DFT results

Task: estimate the r²SCAN result for Ag at the Σ3 (111)[1-10] symmetric tilt grain boundary in bcc W (one solute atom per 0.70 nm²) (remark: this method missed its lab check).
Answer: segregation energy from a substitutional site in bulk W (negative if bound) (most stable site) -1.44 eV